DFT results

r2SCAN+rVV10 predicts that Ga3 Na2 Sb3 (#62) has an average electron effective mass of 0.19 m₀.
r2SCAN predicts that La4ZnIn (C2/m) has a volume magnetization μ_0M of 0.15 T and a spin polarization at the Fermi level of 29 %.
HSE06 gives Bi2 Sn1 Te1 (#129) a calculated band gap with SOC of 0.00 eV.
r2SCAN predicts that La2RhSn3 (Cm) has a shortest Rh–Sn bond length of 2.63 angstrom, a shortest La–Rh bond length of 3.11 angstrom and a shortest La–Sn bond length of 3.26 angstrom.
r2SCAN+U predicts that Ce2 O6 U1 (#164) has an absolute local spin moment on Ce including SOC of 0.48 Bohr magnetons, an absolute local spin moment on U including SOC of 0.81 Bohr magnetons and a spin contribution to the total magnetic moment with SOC of 1.89 μB per formula unit.
r2SCAN gives Ta3Se4 (C2/m) a relative change in magnetic moment per unit volumetric strain, (dM/M)/(dV/V) of 6.17 and a K of 97.5 GPa.
r2SCAN gives Ba3 Ga9 Pd2 (#71) a V/N of 22.9 Å3/atom.
r2SCAN predicts that In1 Ir8 Y3 (#160) has an average Bader volume per Y atom of 13.8 Å^3, an average Bader volume per Ir atom of 19.2 Å^3 and an average Bader volume per In atom of 16.8 Å^3.